First-principles data

Crystal & Space group & Case & Theory & Remark & Result & experiment \\
\hline
CuAg$_3$Br$_4$ & Pm$\bar{3}$m, no. 221 & - & PBEsol & doubtful: the cell and its end members may not have kept one structure & mixing energy relative to AgBr and CuBr in the Fm$\bar{3}$m structure 30.66 meV per atom & - \\
TaWRuC & P$\bar{6}$m2, no. 187 & - & r2SCAN & - & mass density 14.92 g/cm^3; mean nearest-neighbor separation 2.286 angstrom; cell length a 3.020 angstrom; c lattice constant 13.47 angstrom; mean distance d$_{avg}$ of the 3 nearest atoms from the Ta site 2.156 angstrom & - \\
TaNbC & P$\bar{3}$m1, no. 164 & (2+2) SL & PBEsol & - & near-Fermi-level density of states (DOS, window half-width ≈ 0.4 eV) 0.400 states/eV per atom; Hill-averaged shear modulus G$_H$ 115.5 GPa; VRH Young's modulus 300.7 GPa; single-crystal elastic constant C11 462.7 GPa; single-crystal elastic constant C12 159.2 GPa; single-crystal elastic constant C13 138.1 GPa & - \\
rock-salt MgSe & - & at a pressure of 1.5 GPa & r2SCAN & - & volume per atom 20 Å³/atom & - \\
CoTi$_3$ & P4/mmm, no. 123 & - & PBEsol & - & magnetic moment per atom 0.1 μB/atom & - \\
galena (PbS) & - & at a pressure of 3 GPa & LAK & - & theoretical band gap E$_g$ 1.1 eV & PbS (Fm-3m) at ambient pressure: band gap = 0.41 eV (direct) \\
CaF2-type PtAl$_2$ & - & under biaxial strain of +1.5% in the (110) plane & PET-OMAD-S (machine-learned potential) & - & strain energy per atom 4.484 meV per atom; mean biaxial stress (tension positive) 2.582 GPa & - \\
Ta$_3$HfC$_4$ & P4/mmm, no. 123 & - & PBEsol & without LO-TO splitting & ω$_{max}$(Γ) 643 cm^-1 & - \\